Computed values

DFT (r2SCAN) run on ReSbO6 (space group Ima2, no. 46) finished: ρ = 4.96 g/cm3, energy above the convex hull of competing phases = 22 meV/atom, cohesive energy per atom = 4.91 eV/atom
r²SCAN+rVV10 run on La6Si3Te14 (space group P3, no. 143) finished: formation energy from the elements = -1.2 eV/atom